Calculated properties

- 6R-TaSe2 (R3m), Co substituting for Ta (site 2 of 2), 1 in 8: r²SCAN+rVV10 (remark: doubtful) substitution energy 2.30 eV
- Sn3RuSr (I4mm), Pb replacing Sn (Pb_Sn) (6-fold site), 1-in-15 replacement: PBEsol substitution energy 0.54 eV
- AlFe2Mn (I4/mmm), In replacing Mn (In_Mn), 1-in-8 replacement: PET-OMat-S (machine-learned potential) substitution energy 1.54 eV
- mercury(II) selenide (P42/mnm), Cu replacing Hg (Cu_Hg), 1-in-16 replacement: HSE06 (remark: doubtful: it includes the strain energy of another functional's geometry) substitution energy 0.84 eV
- Mn2FeSn3 (Cmmm), Cd substituting for Sn (site 1 of 2), 1 in 18: r²SCAN substitution energy 0.57 eV
- akimotoite (magnesium metasilicate) (R-3), Ru replacing Si (Ru_Si), 1-in-14 replacement: HSE06 (remark: doubtful: it includes the strain energy of another functional's geometry) substitution energy 6.06 eV
- indium pyrosilicate (C2/m), Hg replacing In (Hg_In), 1-in-6 replacement: r²SCAN substitution energy 5.32 eV
- monocalcium gallate (Fd-3m), Na replacing Ca (Na_Ca), 1-in-4 replacement: r²SCAN substitution energy 4.79 eV
- Sr3Cu2O7 (I4/mmm), Ba substituting for Sr (9-fold site), 1 in 12: TM (remark: doubtful: it includes the strain energy of another functional's geometry) substitution energy 0.31 eV
- Hg2AgBSe4 (I-4), K replacing Ag (K_Ag), 1-in-4 replacement: SevenNet-l3i5 (machine-learned potential) substitution energy -1.10 eV
- Mg4CaBa5 (P4/mmm), Ag replacing Mg (Ag_Mg) (site 2 of 2), 1-in-16 replacement: BEEF-vdW (remark: doubtful: it includes the strain energy of another functional's geometry) substitution energy -0.38 eV
- CaBaGeS4 (P21/m), N replacing S (N_S) (site 1 of 3), 1-in-16 replacement: r²SCAN substitution energy 3.45 eV
- Sc4InSe6 (P21/m), Pb substituting for In, 1 in 4: r²SCAN substitution energy -0.09 eV
- Mg17Ba2 (R-3m), K replacing Ba (K_Ba), 1-in-4 replacement: PBEsol substitution energy 1.28 eV
- TlSe-type indium(II) telluride, Ca replacing In (Ca_In) (10-fold site), 1-in-16 replacement: SCAN+rVV10 (remark: doubtful: the cell's symmetry or starting geometry may have kept it from a lower structure) substitution energy -2.41 eV
- Ga7P2As5 (I-4m2), Te replacing As (Te_As) (site 3 of 3), 1-in-10 replacement: PBEsol (remark: doubtful) substitution energy 1.11 eV